Relaxed structures from a DFT study of interstitial O at the 30° Shockley partial in C (Fd-3m)

They can include metastable forms and reference structures, such as a clean host or a free molecule. Learned potentials proposed many of the starting structures, and made any amorphous part.

The defect in the perfect supercell (C576O), relaxed in r2SCAN:
577
Lattice="13.0796 -12.3316 0 13.0796 12.3316 0 0 0 10.0687" pbc="T T T"
C 13.079 -10.79 0.001
C 14.532 -10.276 0.001
C 10.173 -8.734 0.003
C 14.531 -8.735 0.003
C 11.626 -8.221 0.003
C 15.983 -8.221 0.005
C 7.267 -6.679 0.001
C 11.625 -6.68 0.003
C 15.978 -6.68 0.01
C 8.72 -6.166 0.002
C 13.077 -6.166 0.005
C 17.423 -6.162 0.019
C 8.719 -4.625 0.001
C 13.074 -4.625 0.006
C 10.171 -4.111 0.002
C 14.523 -4.11 0.012
C 10.172 -2.57 0
C 14.526 -2.568 0.009
C 23.249 -2.562 0.005
C 18.853 -2.542 0.048
C 11.625 -2.057 0.001
C 15.976 -2.051 0.014
C 15.981 -0.51 0.009
C 20.329 -0.487 0.031
C 24.705 -0.513 0.001
C 0 0.001 0
C 13.079 -0.001 0
C 17.433 0.007 0.012
C 21.795 0.005 0.011
C 4.361 1.543 -0.001
C 17.437 1.546 0.006
C 21.798 1.545 0.006
C 18.891 2.06 0.006
C 23.252 2.056 0.003
C 5.814 3.601 -0.001
C 18.893 3.599 0.002
C 20.346 4.112 0.002
C 7.259 5.666 0.002
C 10.152 8.236 0.002
C 17.378 -4.616 0.054
C 18.783 -4.087 0.098
C 20.315 -2.004 0.055
C 8.681 7.762 0.131
C 10.902 1.538 1.249
C 7.994 3.599 1.249
C 12.357 3.595 1.246
C 9.447 4.113 1.239
C 9.444 5.658 1.232
C 13.811 5.651 1.247
C 10.9 6.168 1.238
C 10.899 7.711 1.245
C 12.355 8.222 1.248
C 12.353 -10.276 1.261
C 12.352 -8.735 1.262
C 16.711 -8.734 1.262
C 9.446 -8.22 1.262
C 13.804 -8.222 1.263
C 9.446 -6.679 1.261
C 13.801 -6.681 1.266
C 18.158 -6.677 1.27
C 6.541 -6.165 1.258
C 10.898 -6.166 1.262
C 15.25 -6.166 1.27
C 19.609 -6.159 1.272
C 6.541 -4.624 1.258
C 10.897 -4.625 1.262
C 15.236 -4.623 1.281
C 19.586 -4.614 1.313
C 7.993 -4.111 1.258
C 12.348 -4.112 1.264
C 16.672 -4.107 1.294
C 21.056 -4.092 1.345
C 3.635 -2.568 1.255
C 7.993 -2.569 1.257
C 12.35 -2.571 1.262
C 16.693 -2.561 1.282
C 21.059 -2.545 1.3
C 5.088 -2.054 1.256
C 9.446 -2.056 1.257
C 13.801 -2.055 1.265
C 18.143 -2.035 1.291
C 22.521 -2.046 1.27
C 0.728 -0.513 1.257
C 5.088 -0.513 1.256
C 9.447 -0.515 1.255
C 13.804 -0.514 1.261
C 18.154 -0.499 1.28
C 22.524 -0.507 1.267
C 2.181 0.001 1.257
C 6.541 0.001 1.256
C 10.9 -0.003 1.254
C 15.256 0.002 1.265
C 19.609 0.021 1.28
C 23.979 0.002 1.261
C 2.18 1.542 1.259
C 6.541 1.543 1.255
C 15.259 1.543 1.26
C 23.979 1.543 1.261
C 19.614 1.553 1.271
C 3.633 2.056 1.259
C 7.994 2.056 1.251
C 12.355 2.053 1.251
C 16.712 2.058 1.262
C 21.071 2.06 1.265
C 16.714 3.599 1.258
C 21.073 3.599 1.262
C 5.085 4.112 1.261
C 13.81 4.11 1.25
C 18.167 4.113 1.26
C 18.168 5.653 1.257
C 15.264 6.166 1.251
C 15.264 7.708 1.251
C 16.716 8.222 1.254
C 12.354 9.764 1.253
C 13.808 10.277 1.254
C 13.08 -10.79 2.518
C 14.533 -10.276 2.519
C 10.173 -8.734 2.521
C 14.532 -8.735 2.521
C 11.625 -8.221 2.521
C 15.985 -8.221 2.522
C 7.267 -6.678 2.518
C 11.624 -6.68 2.522
C 15.981 -6.68 2.527
C 8.72 -6.166 2.519
C 13.075 -6.167 2.524
C 17.432 -6.165 2.531
C 8.719 -4.624 2.518
C 13.071 -4.625 2.527
C 17.421 -4.622 2.544
C 5.815 -4.11 2.515
C 10.171 -4.112 2.519
C 14.518 -4.11 2.533
C 5.814 -2.569 2.515
C 10.172 -2.571 2.517
C 14.524 -2.568 2.529
C 18.881 -2.56 2.544
C 23.255 -2.566 2.517
C 2.909 -2.054 2.513
C 7.267 -2.055 2.515
C 11.624 -2.058 2.518
C 15.975 -2.05 2.534
C 20.337 -2.038 2.544
C 2.908 -0.513 2.515
C 7.267 -0.514 2.514
C 11.627 -0.518 2.514
C 15.98 -0.51 2.529
C 20.34 -0.501 2.535
C 24.707 -0.512 2.517
C 0.001 0.001 2.517
C 4.361 0.001 2.515
C 8.72 -0.002 2.512
C 13.079 -0.002 2.517
C 17.433 0.009 2.532
C 21.797 0.006 2.526
C 4.361 1.542 2.516
C 8.721 1.539 2.509
C 13.082 1.538 2.512
C 17.436 1.548 2.526
C 21.799 1.546 2.523
C 10.176 2.05 2.504
C 5.814 2.056 2.515
C 14.534 2.055 2.515
C 18.89 2.063 2.526
C 23.253 2.057 2.521
C 5.813 3.597 2.516
C 10.178 3.591 2.496
C 14.537 3.595 2.511
C 18.892 3.601 2.522
C 7.267 4.11 2.51
C 11.632 4.107 2.501
C 15.989 4.111 2.514
C 20.346 4.113 2.52
C 11.633 5.649 2.496
C 7.265 5.652 2.516
C 15.992 5.652 2.511
C 8.72 6.164 2.499
C 13.087 6.164 2.502
C 17.443 6.167 2.514
C 8.715 7.712 2.535
C 13.088 7.707 2.503
C 17.443 7.708 2.513
C 10.177 8.223 2.508
C 14.54 8.222 2.507
C 14.537 9.763 2.511
C 11.629 10.278 2.514
C 18.874 -4.106 2.556
C 9.457 5.636 3.738
C 10.913 6.159 3.75
C 10.919 7.705 3.75
C 12.354 -10.276 3.778
C 12.353 -8.735 3.779
C 16.713 -8.734 3.779
C 9.446 -8.22 3.779
C 13.806 -8.221 3.78
C 9.446 -6.68 3.779
C 13.804 -6.68 3.783
C 18.165 -6.679 3.783
C 6.541 -6.165 3.776
C 10.898 -6.166 3.78
C 15.256 -6.166 3.786
C 6.541 -4.624 3.775
C 10.897 -4.625 3.78
C 15.253 -4.624 3.791
C 19.618 -4.625 3.795
C 7.993 -4.111 3.776
C 12.348 -4.112 3.783
C 16.705 -4.109 3.798
C 21.079 -4.114 3.759
C 3.636 -2.568 3.772
C 7.993 -2.57 3.775
C 12.349 -2.57 3.78
C 16.707 -2.566 3.793
C 21.074 -2.565 3.786
C 5.088 -2.055 3.773
C 9.446 -2.057 3.775
C 13.801 -2.055 3.784
C 18.161 -2.051 3.798
C 22.529 -2.052 3.777
C 0.729 -0.513 3.774
C 5.088 -0.513 3.774
C 9.447 -0.518 3.771
C 13.804 -0.514 3.779
C 18.162 -0.509 3.791
C 22.527 -0.511 3.78
C 2.182 0.001 3.775
C 6.541 -0.001 3.773
C 10.902 -0.007 3.769
C 15.257 0.002 3.783
C 19.616 0.007 3.791
C 23.981 0.001 3.777
C 2.181 1.542 3.776
C 6.541 1.54 3.772
C 10.905 1.529 3.762
C 15.259 1.542 3.778
C 19.618 1.547 3.785
C 23.98 1.542 3.778
C 12.358 2.049 3.766
C 3.634 2.056 3.776
C 7.995 2.05 3.767
C 16.712 2.059 3.781
C 21.072 2.058 3.782
C 7.997 3.59 3.763
C 12.362 3.589 3.76
C 16.714 3.599 3.776
C 21.073 3.599 3.78
C 5.087 4.111 3.778
C 9.456 4.095 3.75
C 13.814 4.107 3.765
C 18.167 4.113 3.778
C 13.818 5.649 3.761
C 18.168 5.654 3.775
C 6.541 6.164 3.778
C 15.268 6.165 3.766
C 15.269 7.707 3.766
C 12.368 8.22 3.758
C 16.718 8.222 3.77
C 12.361 9.763 3.768
C 13.811 10.277 3.77
C 8.743 7.697 4.949
C 13.081 -10.79 5.035
C 14.534 -10.276 5.036
C 10.173 -8.735 5.038
C 14.533 -8.734 5.038
C 11.626 -8.221 5.038
C 15.987 -8.22 5.039
C 7.267 -6.679 5.036
C 11.625 -6.68 5.039
C 15.987 -6.679 5.043
C 8.719 -6.166 5.036
C 13.078 -6.166 5.04
C 17.442 -6.165 5.045
C 8.719 -4.625 5.036
C 13.076 -4.625 5.042
C 5.815 -4.11 5.033
C 10.171 -4.111 5.037
C 14.529 -4.111 5.046
C 5.814 -2.569 5.033
C 10.171 -2.57 5.035
C 14.529 -2.569 5.044
C 23.264 -2.57 5.024
C 2.91 -2.054 5.031
C 7.266 -2.056 5.033
C 11.624 -2.057 5.036
C 15.983 -2.054 5.048
C 20.35 -2.055 5.049
C 2.909 -0.513 5.033
C 7.267 -0.516 5.031
C 11.627 -0.518 5.032
C 15.984 -0.512 5.043
C 20.347 -0.513 5.046
C 24.709 -0.513 5.033
C 0.002 0.001 5.034
C 4.361 0.001 5.033
C 8.72 -0.005 5.029
C 13.079 -0.002 5.035
C 17.437 0.003 5.046
C 21.8 0.001 5.04
C 4.361 1.542 5.034
C 8.723 1.533 5.024
C 13.082 1.538 5.03
C 17.439 1.544 5.041
C 21.8 1.542 5.04
C 10.183 2.035 5.014
C 5.815 2.054 5.032
C 14.534 2.054 5.033
C 18.892 2.058 5.042
C 23.253 2.056 5.038
C 5.816 3.596 5.032
C 10.191 3.56 5
C 14.537 3.595 5.029
C 18.893 3.599 5.038
C 7.272 4.104 5.024
C 11.641 4.095 5.012
C 15.989 4.111 5.032
C 20.346 4.112 5.038
C 7.277 5.644 5.022
C 11.654 5.638 5.003
C 15.991 5.652 5.029
C 8.741 6.138 4.981
C 13.099 6.16 5.013
C 17.443 6.167 5.032
C 13.104 7.704 5.013
C 17.442 7.708 5.031
C 10.201 8.216 4.993
C 14.547 8.22 5.022
C 14.539 9.763 5.028
C 11.634 10.276 5.027
C 17.441 -4.624 5.055
C 18.9 -4.112 5.062
C 18.895 -2.569 5.055
C 21.137 -4.129 6.163
C 9.475 4.056 6.241
C 9.506 5.557 6.196
C 10.939 6.138 6.246
C 10.96 7.695 6.238
C 12.354 -10.276 6.295
C 12.353 -8.735 6.296
C 16.715 -8.733 6.295
C 9.446 -8.221 6.296
C 13.806 -8.221 6.297
C 9.446 -6.68 6.295
C 13.806 -6.68 6.299
C 18.174 -6.676 6.3
C 6.541 -6.165 6.293
C 10.898 -6.167 6.296
C 15.259 -6.165 6.301
C 6.541 -4.624 6.293
C 10.898 -4.625 6.296
C 15.258 -4.624 6.305
C 19.655 -4.631 6.312
C 7.993 -4.111 6.293
C 12.35 -4.112 6.298
C 16.712 -4.109 6.311
C 3.635 -2.568 6.29
C 7.993 -2.57 6.292
C 12.351 -2.571 6.296
C 16.711 -2.568 6.307
C 21.095 -2.585 6.292
C 5.088 -2.055 6.291
C 9.446 -2.057 6.293
C 13.803 -2.056 6.299
C 18.165 -2.053 6.311
C 22.534 -2.057 6.289
C 0.729 -0.513 6.291
C 5.088 -0.514 6.291
C 9.447 -0.516 6.29
C 13.805 -0.515 6.296
C 18.165 -0.512 6.305
C 22.529 -0.515 6.295
C 2.182 0.001 6.292
C 6.54 -0.001 6.29
C 10.901 -0.005 6.29
C 15.258 0.001 6.299
C 19.619 -0.001 6.304
C 23.981 0 6.294
C 2.181 1.542 6.294
C 6.541 1.539 6.289
C 10.904 1.533 6.283
C 15.26 1.542 6.294
C 19.619 1.542 6.3
C 23.98 1.541 6.295
C 7.996 2.048 6.284
C 12.357 2.05 6.286
C 3.635 2.057 6.293
C 16.713 2.057 6.297
C 21.073 2.055 6.298
C 8.002 3.583 6.275
C 12.361 3.59 6.28
C 16.715 3.598 6.293
C 21.073 3.597 6.296
C 5.09 4.113 6.294
C 13.812 4.108 6.285
C 18.167 4.112 6.295
C 13.816 5.649 6.281
C 18.168 5.653 6.293
C 6.556 6.163 6.292
C 15.266 6.165 6.286
C 15.265 7.707 6.286
C 12.385 8.215 6.263
C 16.716 8.222 6.29
C 12.361 9.76 6.283
C 13.811 10.277 6.288
C 8.924 7.577 7.219
C 8.827 6.048 7.388
C 23.251 -2.58 7.54
C 2.908 -2.055 7.549
C 7.267 -0.514 7.549
C 8.721 -0.002 7.548
C 8.722 1.539 7.545
C 13.081 1.539 7.548
C 10.178 2.047 7.543
C 5.815 2.056 7.55
C 5.817 3.599 7.55
C 10.183 3.583 7.53
C 14.536 3.596 7.547
C 7.273 4.109 7.54
C 11.635 4.103 7.537
C 15.989 4.111 7.55
C 7.294 5.649 7.522
C 11.641 5.644 7.529
C 15.99 5.652 7.548
C 13.089 6.162 7.538
C 17.442 6.167 7.55
C 13.086 7.704 7.539
C 17.442 7.708 7.549
C 10.244 8.205 7.478
C 14.537 8.221 7.546
C 14.535 9.762 7.548
C 11.626 10.274 7.548
C 13.08 -10.79 7.553
C 14.534 -10.276 7.553
C 10.173 -8.736 7.554
C 14.534 -8.734 7.554
C 11.626 -8.222 7.554
C 15.987 -8.219 7.555
C 7.267 -6.679 7.553
C 11.625 -6.68 7.555
C 15.987 -6.677 7.559
C 8.72 -6.166 7.553
C 13.078 -6.166 7.557
C 17.443 -6.162 7.562
C 8.719 -4.625 7.553
C 13.076 -4.625 7.557
C 17.439 -4.619 7.572
C 5.814 -4.11 7.55
C 10.171 -4.111 7.553
C 14.528 -4.11 7.56
C 18.893 -4.094 7.604
C 5.814 -2.568 7.55
C 10.172 -2.57 7.552
C 14.529 -2.569 7.559
C 18.887 -2.564 7.575
C 7.267 -2.055 7.55
C 11.625 -2.057 7.553
C 15.982 -2.054 7.563
C 20.343 -2.069 7.574
C 2.908 -0.513 7.55
C 11.626 -0.517 7.55
C 15.984 -0.512 7.559
C 20.346 -0.519 7.561
C 24.706 -0.515 7.551
C 0.001 -0.001 7.551
C 4.361 0.001 7.55
C 13.079 -0.002 7.552
C 17.437 0.003 7.561
C 21.799 -0.003 7.557
C 4.361 1.543 7.551
C 17.439 1.543 7.557
C 21.799 1.54 7.556
C 14.534 2.055 7.551
C 18.892 2.057 7.557
C 23.252 2.054 7.554
C 18.893 3.598 7.554
C 20.346 4.111 7.554
O 8.102 7.605 8.181
C 12.353 -10.277 8.812
C 12.352 -8.735 8.813
C 16.713 -8.733 8.813
C 9.446 -8.221 8.813
C 13.806 -8.221 8.813
C 9.446 -6.68 8.812
C 13.804 -6.68 8.815
C 18.163 -6.675 8.822
C 6.541 -6.165 8.81
C 10.899 -6.167 8.813
C 15.256 -6.165 8.818
C 19.607 -6.142 8.84
C 6.541 -4.624 8.809
C 10.898 -4.625 8.813
C 15.25 -4.623 8.821
C 7.993 -4.111 8.81
C 12.349 -4.112 8.814
C 16.696 -4.106 8.833
C 3.635 -2.568 8.807
C 7.993 -2.569 8.809
C 12.35 -2.57 8.813
C 16.703 -2.565 8.826
C 5.088 -2.054 8.808
C 9.446 -2.056 8.809
C 13.803 -2.055 8.816
C 22.516 -2.061 8.823
C 18.154 -2.045 8.834
C 0.727 -0.514 8.809
C 5.088 -0.512 8.808
C 9.447 -0.515 8.807
C 13.805 -0.514 8.813
C 18.16 -0.507 8.824
C 22.524 -0.515 8.815
C 2.18 0 8.809
C 6.541 0.001 8.808
C 10.9 -0.003 8.807
C 15.257 0.001 8.815
C 19.614 0.004 8.823
C 23.978 -0.001 8.812
C 2.18 1.542 8.811
C 6.542 1.544 8.807
C 10.902 1.537 8.803
C 15.259 1.542 8.811
C 19.618 1.544 8.816
C 23.979 1.541 8.812
C 3.634 2.057 8.81
C 7.995 2.058 8.804
C 12.355 2.053 8.805
C 16.712 2.057 8.813
C 21.072 2.056 8.815
C 7.996 3.602 8.8
C 12.357 3.594 8.8
C 16.714 3.598 8.81
C 21.073 3.597 8.813
C 5.087 4.114 8.813
C 9.452 4.112 8.791
C 13.81 4.109 8.803
C 18.167 4.112 8.811
C 9.463 5.658 8.759
C 13.811 5.651 8.801
C 18.168 5.653 8.809
C 10.907 6.163 8.788
C 15.263 6.166 8.805
C 10.889 7.7 8.789
C 15.263 7.708 8.805
C 12.349 8.22 8.801
C 16.715 8.222 8.807
C 12.351 9.761 8.806
C 13.806 10.276 8.806
C 21.034 -2.508 8.884
C 19.472 -4.563 8.974
C 20.882 -3.962 9.144
C 5.815 -4.11 10.067
C 5.814 -2.568 10.067
C 2.908 -2.054 10.065
C 7.267 -2.055 10.067
C 2.908 -0.513 10.067
C 7.267 -0.513 10.066
C 11.626 -0.516 10.067
C 4.361 0.002 10.067
C 8.72 0 10.065
C 8.721 1.542 10.062
C 13.081 1.54 10.065
C 5.814 2.058 10.067
C 10.175 2.054 10.059
C 14.534 2.055 10.067
C 10.175 3.597 10.052
C 14.536 3.596 10.064
C 7.267 4.119 10.063
C 11.629 4.11 10.055
C 15.988 4.112 10.066
C 11.629 5.652 10.051
C 15.989 5.653 10.064
C 8.702 6.197 10.051
C 13.082 6.165 10.057
C 17.442 6.167 10.066
C 13.08 7.707 10.058
C 17.442 7.708 10.065
C 14.534 8.222 10.061
C 14.534 9.763 10.064
C 11.625 10.278 10.067
